Calculated properties

Crystal & Case & Functional & Remark & Result \\
\hline
an adlayer of Me-amd on Al/Cu-terminated η2-CuAl(001) (axes b < c < a) & 1.48 nm² cell, Me-amd: N,N'-dimethylacetamidinate & rev-vdW-DF2 & not checked against measurements; a forced packing, past saturation & adlayer formation energy per adsorbate at 4.1 nm⁻², from CH4(g), NH3(g) and H2(g) 3.10 eV \\
adlayer of atomic Al on Al/Cu-terminated θ-CuAl2(101) & supercell area of 1.41 nm² & RPBE//rev-vdW-DF2 & not checked against measurements; lies above a mixture of thinner and denser layers in rev-vdW-DF2 & average formation energy per adsorbate at a coverage of 6.4 nm⁻², relative to bulk Al 0.02 eV; average formation energy per adsorbate at a coverage of 8.5 nm⁻², relative to bulk Al 0.00 eV; average formation energy per adsorbate at a coverage of 10.7 nm⁻², relative to bulk Al -0.02 eV \\
atomic Ir adlayer on iridium (100) & supercell area of 1.19 nm² & RPBE//rev-vdW-DF2 & not checked against measurements & average formation energy per adsorbate at a coverage of 0.8 nm⁻², relative to bulk Ir 0.70 eV; average formation energy per adsorbate at a coverage of 13.4 nm⁻², relative to bulk Ir -0.02 eV \\
C adatom layer on the (100) face of rhodium & supercell area of 1.16 nm² & r2SCAN+rVV10//rev-vdW-DF2 & the surface itself rearranges; the thin slab's top layer has slid & integral formation energy per adsorbate at 13.8 nm⁻², CH4(g)/H2(g) references 1.48 eV; integral formation energy per adsorbate at 17.2 nm⁻², CH4(g)/H2(g) references 1.65 eV \\
adsorbed layer of CH3CH(CH2)CH3 on Al-terminated Ni2Al3(10-11) & supercell area of 1.21 nm² & r2SCAN+rVV10//rev-vdW-DF2 & not checked against measurements & integral formation energy per adsorbate at 0.8 nm⁻², CH4(g)/H2(g) references 1.81 eV; integral formation energy per adsorbate at 1.7 nm⁻², CH4(g)/H2(g) references 1.80 eV; integral formation energy per adsorbate at 2.5 nm⁻², CH4(g)/H2(g) references 1.84 eV; integral formation energy per adsorbate at 3.3 nm⁻², CH4(g)/H2(g) references 1.87 eV; integral formation energy per adsorbate at 4.1 nm⁻², CH4(g)/H2(g) references 1.96 eV; integral formation energy per adsorbate at 5.0 nm⁻², CH4(g)/H2(g) references 2.28 eV \\